Simulation summary

Ti2NbAl3 (space group P-3m1) by PET-OMAD-S (machine-learned potential) => cell volume per atom 16.1 Å^3/atom